Calculated properties

the (001) RuGa$_2$ surface (space group Fddd, No. 70) (6.5 Å slab) was studied in DFT-HSE06 (remark: doubtful: it includes the strain energy of another functional's geometry), where its surface energy equals 1.91 J/m2.
Within DFT (LDA), the (11$\bar{2}$0) Ni$_2$CuIn$_2$ surface (space group P3m1, No. 156) (6.3 Å slab) (remark: doubtful: it includes the strain energy of another functional's geometry) is found to have a surface energy of 1.39 J/m2.